Computed values

According to DFT (PBEsol), N substituting for O (site 2 of 4) in HfZr3O8 (P-4m2) (6.25% N) has an a-axis length of 3.585 Å, a c-axis length of 10.33 Å, an avg. dopant–NN distance (2 neighbors) of 2.105 Å and a lattice volume change on a per-atom basis of 0.346 %. According to DFT (PBEsol), Cu2ZnHfSe4 (I-4, no. 82) has an a-axis length of 5.624 Å and a c-axis length of 11.34 Å. At the r2SCAN meta-GGA level, Mn_Sn (site 3 of 4) in ordered Sn0.5Ge0.5 (P3m1, no. 156) (on 1 of 16 sublattice sites) shows an a-axis length of 4.272 Å, a c-axis length of 14.41 Å, an avg. dopant–NN distance (4 neighbors) of 2.552 Å and a lattice volume change on a per-atom basis of -1.509 %. At the DFT (PBE) level, Ca_Mg in MgMnTe2 (P-4m2, no. 115) (on 1 of 8 sublattice sites) shows an a-axis length of 4.552 Å, a c-axis length of 6.406 Å, an avg. dopant–NN distance (4 neighbors) of 3.029 Å and a lattice volume change on a per-atom basis of 1.598 %. According to DFT (PBE), Sn_Nb (site 1 of 2) in TaNb2BiO10 (Amm2, no. 38) (on 1 of 4 sublattice sites) has an a-axis length of 7.314 Å, a lattice constant b of 7.334 Å, a c-axis length of 9.704 Å, an avg. dopant–NN distance (5 neighbors) of 2.015 Å and a lattice volume change on a per-atom basis of 2.722 %. At the DFT (PBEsol) level, Cu_Ni in NiMn (P4/mmm, no. 123) (on 1 of 18 sublattice sites) shows an a-axis length of 2.479 Å, a c-axis length of 3.581 Å, an avg. dopant–NN distance (12 neighbors) of 2.513 Å and a lattice volume change on a per-atom basis of 0.445 %. At the PBE+D3(BJ) level, In4TeSe2S (P3m1) shows an a-axis length of 4.068 Å and a c-axis length of 16.92 Å. At the DFT (PBEsol) level, Ta2CS (R-3m, no. 166) shows an a-axis length of 3.233 Å, a c-axis length of 17.86 Å, a crystal density of 12.51 g cm⁻³, an average distance from each atom to its closest neighbor of 2.287 Å and a minimum interatomic distance of 2.169 Å. According to DFT (PBE), Ag_Ni (site 2 of 2) in CoNi4Si10 (Immm, no. 71) (on 1 of 8 sublattice sites) has an a-axis length of 3.872 Å, a lattice constant b of 5.493 Å, a c-axis length of 19.39 Å, an avg. dopant–NN distance (8 neighbors) of 2.537 Å and a lattice volume change on a per-atom basis of 3.931 %. At the rev-vdW-DF2 level, WHfS2Se2 (P3m1, no. 156) shows an a-axis length of 3.402 Å and a c-axis length of 12.63 Å. According to DFT (PBE), Co4NiAl5 (P4/m, no. 83) has an a-axis length of 6.406 Å and a c-axis length of 2.856 Å. At the r2SCAN meta-GGA level, Si substituting for Al in AlIn3P4 (P-43m) (1 in 4) shows an a-axis length of 5.792 Å, an avg. dopant–NN distance (4 neighbors) of 2.312 Å and a lattice volume change on a per-atom basis of -0.076 %.